DFT results

Crystal, Space group, Case, Method, Remark, Energy of substitution [eV]
Sc3Pd4Ag, "R-3m, no. 166", "Ni on the Pd site (next to 3 Ag, 6 Pd and 5 Sc), 1 out of 16", DFT-HSE06, -, 1.13
ordered Mg0.125Cd0.875Te, "I-42m, no. 121", "In on the Cd site (site 3 of 3), 1 out of 14", DFT-PBEsol, -, 0.87
anti-CdI2-type dititanium monoxide, -, "S on the O site, 1 out of 9", DFT (LDA), -, 4.07
Zr2Pt3NiSi4, "P-4m2, no. 115", "Pd on the Ni site, 1 out of 4", MACE-MPA-0 (machine-learned potential), -, 0.03
RbCo2Se2, "I4/mmm, no. 139", "S on the Se site, 1 out of 10", PET-OMat-S (machine-learned potential), -, -0.38
CaMg2Pd9, "P4/mmm, no. 123", "Ni on the Pd site (site 3 of 4), 1 out of 18", MACE-MPA-0 (machine-learned potential), -, 0.38
alpha′-gallium sesquisulfide, "Cc, no. 9", "Ta on the Ga site (site 2 of 2), 1 out of 12", r2SCAN+D3(BJ)-ATM, doubtful: it includes the strain energy of another functional's geometry, 1.45
ordered Cd0.875Hg0.125S0.75Te0.25, "P3m1, no. 156", "As on the S site (site 1 of 6), 1 out of 18", DFT-HSE06, doubtful: it includes the strain energy of another functional's geometry, 2.40